Computed values

MACE-MPA-0 (machine-learned potential) gives Ga4NiTi5 (space group No. 123) a G_H of 61.95 GPa, an isotropic Young's modulus in the Voigt–Reuss–Hill (VRH) scheme of 159.6 GPa, an elastic tensor component C11 of 195.9 GPa, an elastic tensor component C12 of 66.49 GPa, an elastic tensor component C13 of 106.6 GPa and an elastic tensor component C33 of 181.5 GPa.